## H at an interstitial site in low-density amorphous InGaZnO4, ρ = 5.53 g cm⁻³, realization no. 2 of the 168-atom cell
r2SCAN results
remark: a learned potential made the glass; not checked against measurements
mean energy over all O sites, relative to the most stable form found (charge +1): 0.93 eV
standard deviation of the energy over all O sites (charge +1): 0.35 eV

## interstitial H in amorphous In-Zn oxide (In:Zn = 1:3), 153-atom sample no. 6
r2SCAN results
remark: a learned potential made the glass; not checked against measurements
mean energy over all O sites, relative to the most stable form found (charge +1): 1.07 eV
standard deviation of the energy over all O sites (charge +1): 0.43 eV

## hydrogen interstitial defect in a-Ga-Zn-O, Ga/Zn = 1/5, realization no. 6 of the 150-atom cell
r2SCAN results
remark: a learned potential made the glass; not checked against measurements
mean energy over all O sites, relative to the most stable form found (charge +1): 0.81 eV
standard deviation of the energy over all O sites (charge +1): 0.39 eV

## an O vacancy in amorphous In-Ga oxide (In:Ga = 2:1), 180-atom sample no. 1
r2SCAN results
remark: a learned potential made the glass; not checked against measurements
mean energy over all O sites, relative to the most stable form found (charge +2, each only locally relaxed): 1.50 eV
standard deviation of the energy over all O sites (charge +2, each only locally relaxed): 0.68 eV

## oxygen vacancy in 4:2:3 amorphous In-Ga-Zn oxide (In:Ga:Zn cation ratio), realization no. 5 of the 168-atom cell
r2SCAN results
remark: a learned potential made the glass; not checked against measurements
mean energy over all O sites, relative to the most stable form found (charge +2, each only locally relaxed): 1.62 eV
standard deviation of the energy over all O sites (charge +2, each only locally relaxed): 0.82 eV

## oxygen vacancy in 5:1:6 amorphous In-Ga-Zn oxide (In:Ga:Zn cation ratio), realization no. 2 of the 162-atom cell
r2SCAN results
remark: a learned potential made the glass; not checked against measurements
mean energy over all O sites, relative to the most stable form found (charge +2, each only locally relaxed): 1.42 eV
standard deviation of the energy over all O sites (charge +2, each only locally relaxed): 0.60 eV

## an O vacancy in amorphous In-Ga-Zn oxide (In:Ga:Zn = 3:2:1), 174-atom sample no. 6
r2SCAN results
remark: a learned potential made the glass; not checked against measurements
mean energy over all O sites, relative to the most stable form found (charge +2, each only locally relaxed): 1.48 eV
standard deviation of the energy over all O sites (charge +2, each only locally relaxed): 0.75 eV